DFT results

crystal & case & functional & remark & activation barrier from the adsorbed reactant [eV] \\
\hline
Si₃H₈* dissociation to SiH₃SiH₂SiH₂* and H* on the Ni/Si-terminated NiSi(111) surface at a preadsorbed PF₃ coverage of 2.6 nm⁻² & surface cell area 1.16 nm² & optB88-vdW//rev-vdW-DF2 & the same calculation in rev-vdW-DF2 missed its lab check on clean surfaces' barriers; an adsorbed state may be short-lived & 0.36 \\